With r2SCAN-D4/SMD//B3LYP-D4, we obtain for the aqueous cleavage of the Ta-O bond of TaO(OH)2-OTaO(OH)2 (a cluster model of Ta2O5) by OH⁻ (3 further explicit waters, etchant at 1 mol/L, hydrolysis) (remark: this method missed its lab check; the change with temperature is unreliable; the metal has fewer neighbors than in many solids, so may react far more easily than its film; the metal may hold too few waters; ωB97M-V's barriers on metals are below measured ones; forms with a further bridge, which can be much lower, were left out) a base-10 logarithm of the per-bond Eyring rate in s⁻¹ at 80 °C and an etchant concentration of 1 mol L⁻¹ of 2.2.

Calculations on HF attack on Ga(OH)2(H2O)–OIn(OH)2(H2O) with rupture of the Ga–O bond in aqueous solution (molecular model of indium, gallium, zinc or tin oxides such as IGZO or ITO) (3 further explicit waters, etchant at 1 mol/L, a path on which the metal first binds the new group) with PBE0-D3(BJ)/SMD//B3LYP-D4 (remark: this method missed its lab check; the change with temperature is unreliable; the metal has fewer neighbors than in many solids, so may react far more easily than its film; the metal may hold too few waters; ωB97M-V's barriers on metals are below measured ones; forms with a further bridge, which can be much lower, were left out) yield a base-10 logarithm of the per-bond Eyring rate in s⁻¹ at 80 °C and an etchant concentration of 1 mol L⁻¹ of 7.9.

With r2SCAN-D4/SMD//B3LYP-D4, we obtain for HBr-induced splitting of GaCl2(H2O)-PH2 (GaP model cluster) at its Ga–P bond under aqueous conditions (3 further explicit waters, etchant at 1 mol/L, its parts already together, a path on which the metal first binds the new group) (remark: this method missed its lab check; the change with temperature is unreliable; the metal has fewer neighbors than in many solids, so may react far more easily than its film; the metal may hold too few waters; ωB97M-V's barriers on metals are below measured ones) a log10 k (Eyring, per bond, k in s⁻¹, 80 °C, 1 M preassociated etchant) of 7.5.

With ωB97M-V/C-PCM//B3LYP-D4, we obtain for F⁻ attack on a Ge(SiH3)(OH)2-SiH3 cluster representing SiGe with Ge–Si bond rupture in aqueous medium (no further explicit waters, etchant at 1 mol/L, associative path) (remark: this method missed its lab check; the change with temperature is unreliable; with so few waters the separated reactants lie too high, so the etchant seems too reactive; ωB97M-V's barriers for Ge and SiGe are far above those from measured etch rates) a base-10 logarithm of the per-bond Eyring rate in s⁻¹ at 80 °C and an etchant concentration of 1 mol L⁻¹ of 0.7.

With LC-ωPBE-D3(BJ)/SMD//B3LYP-D4, we obtain for NH3-mediated hydrolytic cleavage of the Si–Si bond of the silicon model cluster Si(OH)3-SiH3 in water (3 further explicit waters, etchant at 1 mol/L, associative path) (remark: this method missed its lab check; the change with temperature is unreliable) a base-10 logarithm of the per-bond Eyring rate in s⁻¹ at 80 °C and an etchant concentration of 1 mol L⁻¹ of 1.4.

Calculations on the reaction in which aqueous H2O2 oxidizes the germanium–germanium bond of the Ge(SiH3)2(OH)-GeH3 cluster model for SiGe (3 further explicit waters, etchant at 1 mol/L, one-step oxidation) with ωB97M-V/C-PCM//B3LYP-D4 (remark: this method missed its lab check; the change with temperature is unreliable; B3LYP-D4 and ωB97M-V disagree, so the saddle may be misplaced; probably too high, as this functional overestimates saddles with a long O-O bond; ωB97M-V's barriers for Ge and SiGe are far above those from measured etch rates) yield a base-10 logarithm of the per-bond Eyring rate in s⁻¹ at 80 °C and an etchant concentration of 1 mol L⁻¹ of -12.5.

With PBE0-D3(BJ)/SMD//B3LYP-D4, we obtain for the water-induced splitting of the Si–N linkage of Si(NH2)(OH)2-NHSiH3 (a molecular model of silicon nitride) in aqueous media (3 further explicit waters, in pure water, associative path) (remark: this method missed its lab check; the change with temperature is unreliable; ωB97M-V's Si-N barriers are far below those from measured etch rates) a log10 of the Eyring rate constant per bond (s⁻¹) in pure water at 80 °C of 4.9 and a log10 of the Eyring rate constant per bond (s⁻¹) in pure water at 160 °C of 4.9.

Calculations on the aqueous cleavage of the Si-H bond of Si-H on the dimer of a nine-atom cage cut from Si(100) and capped with H (a cluster model of silicon) by HF2⁻ (3 further explicit waters, etchant at 1 mol/L, associative path) with ωB97M-V/C-PCM//B3LYP-D4 (remark: this method missed its lab check; the change with temperature is unreliable) yield a base-10 logarithm of the per-bond Eyring rate in s⁻¹ at 80 °C and an etchant concentration of 1 mol L⁻¹ of -5.9.